Crystal  System  Theory  Remark  Result
a-InGaZnO4  O atom (bonded to 1 Ga and 2 Zn; 3.58 Å from the defect) at interstitial H (charge +1; as a hydroxyl; nearest metals In at 2.5 Å, Ga at 2.6 Å, Ga at 2.7 Å, Zn at 2.7 Å and In at 3.0 Å)  LAK on r²SCAN geometries  such values missed their lab check; a learned potential made the glass  ¹⁷O quadrupolar coupling constant C_Q 4.41 MHz
amorphous In-Ga-Zn oxide (In:Ga:Zn = 4:2:3)  O atom (bonded to 2 In and 2 Zn; 2.68 Å from the defect) at an O vacancy (charge +2; the missing O was bonded to 2 In, 1 Ga and 1 Zn; nearest metals In at 2.0 Å, Zn at 2.3 Å, Ga at 2.3 Å, In at 2.7 Å and In at 3.4 Å)  LAK on r²SCAN geometries  such values missed their lab check; a learned potential made the glass; the structure isn't a minimum in HSE06  ¹⁷O quadrupolar coupling constant C_Q 2.87 MHz
amorphous multicomponent oxide with In, Ga and Zn cations in a mole ratio of 1:1:4  O atom (bonded to 2 In and 2 Zn; 3.27 Å from the defect) at an O vacancy (charge +2; the missing O was bonded to 2 In and 2 Zn; nearest metals Zn at 2.4 Å, In at 2.4 Å, In at 2.4 Å, Zn at 2.9 Å and Zn at 3.4 Å)  HSE06 on r²SCAN geometries  such values missed their lab check; a learned potential made the glass  ¹⁷O quadrupolar coupling constant C_Q -3.12 MHz
amorphous multicomponent oxide with In, Ga and Zn cations in a mole ratio of 1:3:2  O atom (bonded to 1 Ga and 2 Zn; 2.77 Å from the defect) at an O vacancy holding two H (charge 0; as two H on metals; the missing O was bonded to 2 Ga and 1 Zn; nearest metals Ga at 1.9 Å, Ga at 2.0 Å, Zn at 2.2 Å, Ga at 3.1 Å and Ga at 3.2 Å)  DFT-r2SCAN  such values missed their lab check; a learned potential made the glass  ¹⁷O quadrupolar coupling constant C_Q 5.24 MHz; quadrupole asymmetry parameter η 0.16